adsorbate-free Ru(0001), band of the skeletal bend at N bonded to two C and two Ru (mixed with the antisymmetric Ru-N stretch of N bonded to two C and two Ru; skeletal bend at Ru bonded to N and 9 Ru; the lower in wavenumber of 2 such; one mode per cell) at the reacting site after the step Ti(NMe2)4 → Ti(NMe2)3* + NMe2*, 1.0 nm² surface cell by DFT (PBEsol) (remark: not checked against measurements; the product may have lower forms) -> infrared intensity per cell for polarization perpendicular to the surface 0.1 km/mol
NH2/NH-terminated β-Si3N4(0001) (6.0 NH2 nm⁻², 6.0 NH nm⁻²), band of the Si-N stretch of NH2 bonded to Si (the higher in wavenumber of 2 such; 2 modes per cell) at the reacting site after the step N-H* + Hf(NEtMe)4 → N-Hf(NEtMe)3* + HNEtMe, 1.5 nm² surface cell by r²SCAN+rVV10 (remark: not checked against measurements; the product may have lower forms) -> infrared intensity per cell for polarization perpendicular to the surface 15 km/mol
adsorbate-free Mo(110), band of the antisymmetric C-H stretch of CH3 bonded to N (2 modes per cell) at the reacting site after the step NMe2* → MeN=CH2* + H* (earlier: NMe2 is adsorbed alone), 1.1 nm² surface cell by r²SCAN+rVV10 (remark: not checked against measurements; the product may have lower forms) -> infrared intensity per cell for polarization perpendicular to the surface 5.1 km/mol
hydroxylated α-Al2O3(0001) with a bridging OH density of 15.3 nm⁻², band of the bend of CH bonded to two C (mixed with the bend of CH bonded to two C and Hf; the 7th highest in wavenumber of 7 such; one mode per cell) at the reacting site after the step O-H* + Hf(MeCp)2Me(OMe) → O-Hf(MeCp)2(OMe)* + CH4, 1.4 nm² surface cell by r²SCAN+rVV10 (remark: not checked against measurements; the product may have lower forms) -> infrared intensity per cell for polarization perpendicular to the surface 0.0 km/mol
Si(110) surface with all other sites capped by H, band of the antisymmetric C-H stretch of CH3 bonded to Ge (2 modes per cell) at the reacting site before the step CH3* + H* → CH4(g) (at two bonded surface atoms (Ge-CH3 and Ge-H)), 1.3 nm² surface cell by DFT (PBEsol) (remark: not checked against measurements) -> infrared intensity per cell for polarization perpendicular to the surface 0.2 km/mol
hydroxylated (-111)-oriented monoclinic HfO2 surface with 2.3 × 10¹⁴ terminal and 2.3 × 10¹⁴ bridging OH per cm², band of the bend of OH bonded to two Hf (the 3rd highest in wavenumber of 3 such; one mode per cell) at the reacting site after the step O-H* + HfCl4 → O-HfCl3* + HCl, 1.3 nm² surface cell by DFT (PBEsol) (remark: not checked against measurements; the product may have lower forms; rough, from few k-points) -> in-plane IR intensity per cell (x + y) 230 km/mol
hydroxylated α-cristobalite SiO2(101) (single silanols, 4.9 OH/nm²), band of the O-H stretch of weakly hydrogen-bonded OH bonded to Si (the lower in wavenumber of 2 such; one mode per cell) at the reacting site before the step O-H* + Hf(OEt)4 → O-Hf(OEt)3* + EtOH, 1.6 nm² surface cell by r²SCAN+rVV10 (remark: not checked against measurements) -> infrared intensity per cell for polarization perpendicular to the surface 18 km/mol
amorphous InGaZnO4 surface model (OH coverage = 6.9 nm⁻²), band of the scissor of SiH2 bonded to two O (mixed with the Si-O stretch of O bonded to Ga and Si; one mode per cell) at the reacting site after the step O-SiH3* + H2O → O-SiH2(OH)* + H2 (earlier: SiH3(NiPr2) binds at O-H and loses NiPr2 as HNiPr2), 1.2 nm² surface cell by rev-vdW-DF2 (remark: not checked against measurements; one small patch, and a learned potential made the glass; the product may have lower forms) -> infrared intensity per cell for polarization perpendicular to the surface 6.8 km/mol